Computed values

At the r²SCAN+rVV10 level, C17H15BrO3 in P-1 shows a hole mass (along a) of 3.6 m_e and a hole mass (at 6° from b) of 40 m_e.
According to r²SCAN, Pd$_{2}$Sc$_{7}$Se$_{2}$ in #44 has a unscreened plasma energy of free electrons of 2.05 eV, a least unscreened plasma energy over polarisations of 0.88 eV, a lowest plasmon of 10.24 eV, a plasmonic quality −ε1/ε2 at 633 nm of 0.14, a sunlight absorbed by an opaque piece of 50 % and a daylight through a 10 nm film of 41 %.